| Crystal | Symmetry | System | Method | Remark | Result |
|---|---|---|---|---|---|
| 2H-tungsten diselenide | - | niobium-for-tungsten substitution paired with a selenium vacancy, 2H polytype, at the measured lattice, charge -1, atom: Nb with 5 Se at 2.54 to 2.57 Å and 4 W at 3.11 to 3.27 Å, part of the defect | r2SCAN | - | net Bader charge on Nb in the ground state 1.32 e |
| adsorbate-free W(110) | - | Ti atom (in Br2Ti; bonded to 2 Br, and to 4 W of the surface) of reacted TiBr4 (split into Br2Ti (on W) and 2 × Br (on W)), adsorbed at an areal density of 0.88/nm² | r2SCAN on r2SCAN+rVV10 geometries | other products may be lower | net Bader charge of the titanium atom in the ground state 1.28 e; Bader charge of Ti with the core hole (hole charge included) 0.90 e; adsorbate Bader electron gain in the core-hole state (overstates charge transfer) 1.29 |
| the reactant complex of the gas-phase protolysis MoI4 + (CH3)3CNH2 → Mo((CH3)3CNH)I3 + HI | - | triplet | r2SCAN-D4//ωB97X-D3(BJ) | not checked against measurements | ΔH(298 K) relative to separated reactants -69.0 kJ mol⁻¹ |
| baddeleyite (zirconia) | - | nickel-for-zirconium substitution, net spin moment: 2 μB for charge +2, 1 μB for charge +1, metastable defect configuration for charge +1 | HSE06 | the same atoms are lower as another defect; such energies were too low in their lab check | classical (Franck-Condon) emission energy for radiative electron capture at charge +2 3.84 eV |
| reaction Zr(CH3)Cp2* → ZrCp2* + CH3* on Al-terminated D023-ZrAl3(110) | - | - | harmonic transition-state theory on r2SCAN+rVV10//rev-vdW-DF2 | the same calculation in rev-vdW-DF2 missed its lab check on barriers | log10 of the forward rate coefficient in s⁻¹ at 200 °C 7.2; log10 of the forward rate coefficient in s⁻¹ at 300 °C 8.2; log10 of the forward rate coefficient in s⁻¹ at 400 °C 8.9; common logarithm of the rate constant of the back reaction in s⁻¹ per site, at 300 °C and unit coverages 6.6 |
| cubic Y2O3 | Ia-3 | Cu on Y's site, charge +2, spin 1, on the Y site with 6 O at a mean 2.28 Å, about C1 symmetry, nucleus: O with 4 Y at 2.24 to 2.33 Å, 2.8 Å from the atom with the most spin | PBEsol on HSE06 geometries | a lower, rearranged state exists | ¹⁷O isotropic hyperfine coupling constant -1.97 MHz; ¹⁷O anisotropic hfi parameter (A∥ − a)/2 -7.10 MHz; ¹⁷O quadrupole coupling constant -1.74 MHz; N↑ − N↓ in the atom's Voronoi cell 0.092 electrons |
| hydroxylated bixbyite In2O3(111) (3.4 bridging OH nm⁻²) | - | reaction O-GaMe2* + H2O → O-GaMe(OH)* + CH4 (co-reactant's ligand exchange; following O-H* + GaMe3 → O-GaMe2* + CH4; the grafted Ga is bonded to one O and one OH of the surface), 1.78 nm² slab cell | ωB97M-V//r2SCAN+rVV10 | r2SCAN+rVV10 missed its lab check on barriers; the barrier may be largely the molecule's release from another site | activation barrier, largest rise from a minimum to a saddle 1.51 eV; transition state energy with respect to the isolated reactants 0.43 eV |
| the aqueous oxidation of the Ge-Si bond of GeH(SiH3)(OH)-SiH3 (a cluster model of SiGe) by H2O2 with HF | - | 3 further explicit waters, etchant at 1 mol/L, its parts already together, an alternative to the lowest path found, multistep oxidation | PBE0-D3(BJ)/SMD//B3LYP-D4 | this method missed its lab check; ωB97M-V's barriers for Ge and SiGe are far above those from measured etch rates | Gibbs free energy barrier at 25 °C (largest rise from the reactants or any preceding minimum) 78.9 kJ mol⁻¹ |
| Pt(CH3)2(cod)(g) + SiCl4(g) → Pt(CH3)(cod)Cl(g) + SiCl3CH3(g) | - | cod: 1,5-cyclooctadiene | ωB97M-V//ωB97X-D3(BJ) | not checked against measurements | enthalpy of reaction at 298 K -52.2 kJ mol⁻¹; Gibbs free energy of the products relative to the reactants at 100 °C and 1 bar -58.6 kJ mol⁻¹; Gibbs free energy of the products relative to the reactants at 200 °C and 1 bar -60.2 kJ mol⁻¹; Gibbs free energy of the products relative to the reactants at 300 °C and 1 bar -61.7 kJ mol⁻¹; Gibbs free energy of the products relative to the reactants at 400 °C and 1 bar -63.3 kJ mol⁻¹ |
| zinc-blende ZnS(110) at 1 ML H2S (one per top Zn), a third of it split into SH and H | - | Cl atom (in Cl4Hf; bonded to Hf; Cl-Hf 2.37 Å) of reacted HfCl4 (turned into Cl4H2HfS (with H2S from the slab, on S and Zn)), adsorbed at an areal density of 0.82/nm² | PBEsol ΔSCF on r2SCAN+rVV10 geometries | not checked against measurements; the surface is metastable, as it has a lower form; other products may be lower | E_B(Cl 2p3/2) − E_B(Cl 2p3/2, Cl bonded to Hf in HfCl4 gas) -2.28 eV |
| half-monolayer (2×1) phase of O in triply coordinated sites on Mo(110) | - | surface Mo atom (bonded to O and 10 Mo, and to N of the adsorbate; 0.9 Å below the adsorbate-free surface's top heavy atom) beside the adsorbed product of the step SiH3(NiPr2) → SiH3* + NiPr2*, adsorbed at an areal density of 0.89/nm² | r2SCAN+rVV10 | the product may have lower forms | molybdenum–oxygen bond length 2.06 Å; shortest Mo–Mo bond length 2.54 Å; longest Mo–Mo bond length 3.30 Å; length of the Mo-N bond to the adsorbed species 2.21 Å |
| monoclinic gallium oxide | - | nitrogen-for-oxygen substitution paired with an oxygen vacancy, 3-fold Ga-coordinated O site (mean distance 1.91 Å) and 4-fold Ga-coordinated O site (mean distance 2.01 Å), total magnetic moment 1 μB for q = 0 and 0 μB for q = -1, metastable configuration for q = -1 | DD-r2SCAN | one charge is never the lowest (negative U) | acceptor ionization energy (0/−1) 4.17 eV; (0/−1) level's depth below the conduction band minimum 1.37 eV |
| MgZnSe2 | P-4m2 | Hf on Mg's site, an ordered alloy | r2SCAN+rVV10 with HSE06 band edges | - | highest stable charge q 2 e; minimum stable charge state 0.00 e |
| adsorbate-free Ru(0001) | - | band of the up-and-down vibration of H bonded to three Ru (one mode per cell) at the reacting site before the step Br* + H* → HBr (earlier: HBr dissociates at a bond to H), lateral cell size 1.0 nm² | PBEsol | not checked against measurements | infrared intensity I_⊥ (per cell, field perpendicular to the surface plane) 0.1 km/mol |
| bare monoclinic HfO2(-111) | - | band of the skeletal bend at N bonded to two C, Hf and Si (mixed with the skeletal bend at Si bonded to two C, N and O; one mode per cell) at the reacting site after the step SiMe2(NMe2)2 → SiMe2(NMe2)* + NMe2*, 1.3 nm² cell | PBEsol | not checked against measurements; the product may have lower forms; rough, from few k-points | IR intensity per cell summed over both in-plane directions 34 km/mol |
| 4H-silicon carbide | - | magnesium-for-silicon substitution paired with a silicon-on-carbon antisite, 4H polytype, charge +3, spin 1/2, on the quasi-cubic site of C and the quasi-cubic site of Si, about Cs symmetry, nucleus: C with 4 Si at 1.83 to 1.89 Å, 1.83 Å from the atom with the most spin, mean of 2 alike | DD-PBE0 on HSE06 geometries | - | A_iso(¹³C) 12.5 MHz; ¹³C anisotropic hyperfine parameter b (A∥ = a + 2b) 4.76 MHz; N↑ − N↓ in the atom's Voronoi cell 0.046 electrons |
| reaction HfCpCl2* → HfCpCl* + Cl* on Hf/N-terminated HfN(100) | - | - | r2SCAN+rVV10//rev-vdW-DF2 | this method puts whole depositions too far uphill | energy of reaction with all species adsorbed separately -0.10 eV |
| A-type lanthanum oxide | - | titanium-for-lanthanum substitution, net spin moment: 1 μB for charge 0, 0 μB for charge -1, metastable defect configuration for charge 0 | HISS | the spin is unsure; a lower electronic state was found; one vibration describes it poorly; the host also self-traps holes; such values missed their lab check | photoluminescence linewidth at 0 K for recombination of a valence-band hole with the defect in charge state -1 0.38 eV |
| wurtzite GaN | P63mc | In on Ga's site next to Mg on Ga's site, charge 0, spin 1/2, about C1 symmetry, nucleus: In with 4 N at 2.07 to 2.13 Å, part of the defect, 4.6 Å from the atom with the most spin | r2SCAN on HSE06 geometries | may not be the lowest state of this charge; the cell is far too small for this state; sensitive to the k-mesh | NQCC of ¹¹⁵In -90.6 MHz; N↑ − N↓ in the atom's Voronoi cell 0.000 electrons |
| aluminum nitride | - | oxygen-for-nitrogen substitution paired with a sulfur-for-nitrogen substitution, charge +1, spin 1/2, about C1 symmetry, nucleus: O with 4 Al at 1.87 to 2.04 Å, part of the defect, 1.97 Å from the atom with the most spin | r2SCAN on HSE06 geometries | this charge is never the stable one | ¹⁷O quadrupole coupling constant 1.16 MHz; N↑ − N↓ in the atom's Voronoi cell 0.092 electrons |
| hydroxyl-covered anatase TiO2(001) with a terminal OH density of 4.7 × 10¹⁴ cm⁻² | - | Zr atom (in C6H18N3Zr; bonded to 3 N, and to 3 O of the surface) of the adsorbed product of the step O-H* + Zr(NMe2)4 → O-Zr(NMe2)3* + HNMe2, adsorbed at an areal density of 0.78/nm² | r2SCAN on r2SCAN+rVV10 geometries | the real surface's full reconstruction is left out; the product may have lower forms | net Bader charge of the zirconium atom in the ground state 2.49 e; Bader charge of Zr with the core hole (hole charge included) 2.45 e; adsorbate Bader electron gain in the core-hole state (overstates charge transfer) 0.50 |
| C_Si defect near the SiO2/4H-SiC(11-20) interface after nitridation of the SiO2 | - | depth 2.3 Å on the 4H-SiC side of interface 1, 3C+1N coordination | HISS | one site in one model; one charge is only metastable; the same calculation in HSE06 missed its lab check | (0/-1) charge transition level above the VBM of 4H-SiC 3.80 eV; (0/-2) charge transition level above the VBM of 4H-SiC 3.83 eV; (-1/-2) charge transition level above the VBM of 4H-SiC 3.86 eV |
| θ-TaN(0001) with 1 ML NH on the bulk-continuation N sites | - | reaction N-TaCl4* + H → N-TaCl3* + HCl (ligand's removal by a hydrogen atom; following N-H* + TaCl5 → N-TaCl4* + HCl; the grafted Ta is bonded to one N of the surface), 0.89 nm² slab cell | rev-vdW-DF2//r2SCAN+rVV10 | not checked against measurements; its electronic state is in doubt | activation barrier from the adsorbed state 0.05 eV; transition state energy with respect to the isolated reactants -0.11 eV |
| MoSi2 deposited by thermal ALD (MoO2Cl2 pulse, then Si2H6 pulse) on Mo/Si-terminated tetragonal MoSi2(110) | - | doses: 10 Pa for 2 s then 100 Pa for 10 s, with 5 s purges | a mean-field microkinetic model on RPBE//rev-vdW-DF2 (worse than guessing on published processes) | this model missed its lab check; some by-products' volatility is assumed; no growth of MoSi2, with solid SiO2 favoured; that may be false, as this functional puts deposition too far uphill | net growth per cycle (GPC) of Mo at 100 °C 0.00 atoms/nm²; net growth per cycle (GPC) of Si at 100 °C 0.00 atoms/nm²; net growth per cycle (GPC) of Mo at 300 °C 0.00 atoms/nm²; net growth per cycle (GPC) of Si at 300 °C 0.00 atoms/nm²; net growth per cycle (GPC) of Mo at 400 °C 0.00 atoms/nm²; net growth per cycle (GPC) of Si at 400 °C 0.00 atoms/nm² |